With HSE, we obtain for 2H-CuCrO$_2$ (under biaxial strain of -1.5% in the (0001) plane) a calculated bandgap energy of 3.1 eV. In experiments on unstrained CuCrO2 (R-3m), the band gap is 3.2 eV. With HSE, we obtain for B$_4$N$_2$PAs (space group Cm, #8) a calculated bandgap energy of 0.0 eV. Calculations on intermetallic TaRu (space group P4/mmm, #123) (under biaxial strain of -0.5% in the (100) plane) with WC yield a calculated bandgap energy of 0.0 eV. Calculations on Hf$_3$PdO (hafnium palladium oxide) (space group Cmcm, #63) with r²SCAN yield a calculated bandgap energy of 0.0 eV. With vdW-DF2, we obtain for RhCoPtAl (space group Pmmm) (spins up-up-down) (remark: doubtful: it relaxed to a cell whose proportions differ from the given one's by over 8%) a calculated bandgap energy of 0.0 eV. Calculations on Nb5Mo (space group P4/mmm) with r²SCAN yield a calculated bandgap energy of 0.0 eV. With HSE, we obtain for CaLa$_2$O$_4$ (calcium lanthanum oxide) (space group Fd-3m, #227) (keeping the CaY$_2$O$_4$ lattice) a calculated bandgap energy of 5.1 eV. Calculations on Cs$_2$UO$_4$ (cesium uranium oxide) (space group I4/mmm, #139) (+2.25% biaxial strain parallel to (001), zero out-of-plane strain) with GGA-PBEsol yield a calculated bandgap energy of 1.8 eV. With HSE, we obtain for intermetallic Co$_3$CuAl$_3$ (space group R3m, #160) (+1.5% [0001] uniaxial strain) a calculated bandgap energy of 0.0 eV. Calculations on C$_9$H$_{11}$NO$_3$ (space group P1, #1) with DD-r²SCANH yield a calculated bandgap energy of 6.4 eV. With optB86b-vdW, we obtain for intermetallic Ta$_6$FeAlGa (space group P-6, #174) (+1% [0001] uniaxial strain) a calculated bandgap energy of 0.0 eV. Calculations on In2Al4P5Sb (space group P3m1) with HSE yield a calculated bandgap energy of 1.0 eV. With evGW0@r²SCAN, we obtain for BaTa$_2$Se$_2$S$_4$ (space group Cm, #8) (at 1 gigapascals) a calculated bandgap energy of 2.0 eV. With SCAN+rVV10, we obtain for BaTaIrO$_6$ (barium tantalum iridium oxide) (space group P312, #149) a calculated bandgap energy of 0.0 eV. Calculations on HgO (mercury oxide) (space group P3$_2$21, #154) with DSH yield a calculated bandgap energy of 3.2 eV. In the lab, HgO (Pnma) shows a band gap of 2.2 eV. Calculations on Y$_2$CoNi$_4$Si$_3$ (yttrium cobalt nickel silicide) (space group P-4m2, #115) (at 4 gigapascals) with GGA-PBEsol yield a calculated bandgap energy of 0.0 eV.